Calculated properties

MnFeF6 in P-3 (transition: Curie) was studied in HSE06 fit to orders, where its Curie-Weiss temperature by the fit to orders in HSE06 equals -197 K.

Cr5O12 in R-3 (transition: Néel) was studied in HSE06 fit to orders, where its Curie-Weiss temperature by the fit to orders in HSE06 equals -63 K.

Within HSE06 fit to orders, CeVO4 in C2/m (transition: Curie) is found to have a Curie-Weiss temperature by the fit to orders in HSE06 of 10 K.

monoclinic ordered KBa₃CrZr₀.₅Ti₀.₅Ru₂O₁₂ in C2/m, No. 12 (transition: Néel) was studied in HSE06 fit to orders, where its Curie-Weiss temperature by the fit to orders in HSE06 equals -771 K.